First-principles data

With LC-ωPBE-D3(BJ)/SMD//B3LYP-D4, we obtain for Ge–Si oxidation by Cl2(aq) in SiGe modeled as the GeH2(SiH3)-SiH3 cluster (+3 explicit H2O, 1 M etchant, 1-step oxidation) (remark: this method missed its lab check) a free energy of the pre-reaction complex with respect to the isolated reactants at 25 °C of 27.2 kJ mol⁻¹, a transition-state free energy relative to infinitely separated reactants at 25 °C (Ge–Cl and Si–Cl bonds form as Ge–Si and Cl–Cl bonds break) of 119.3 kJ mol⁻¹ and a relative Gibbs energy of the post-reaction complex (25 °C, separated reactants as zero) of -328.7 kJ mol⁻¹.